Ni$_3$Si in the amorphous state (rapid quench from the liquid, moments initialised ferromagnetically) was studied in PBEsol (remark: one sample is partly crystalline; a learned potential made the glass), where its shortest Si–Si distance equals 2.45 angstrom, its shortest Si–Ni nearest-neighbor distance equals 2.14 angstrom and its shortest Ni–Ni distance equals 2.27 angstrom. Within PBEsol, randomly distributed substitutional Si on Al sites in cubic Al$_3$Sc (No. 221) (Al-site fraction 16%, overall site fraction 12.0/100) is found to have a shortest Si–Si distance of 2.74 angstrom, a minimum Si–Sc nearest-neighbor distance of 2.70 angstrom, a minimum Si–Al nearest-neighbor distance of 2.77 angstrom, a shortest Sc–Sc distance of 3.72 angstrom, a minimum Sc–Al nearest-neighbor distance of 2.79 angstrom and a shortest Al–Al distance of 2.78 angstrom.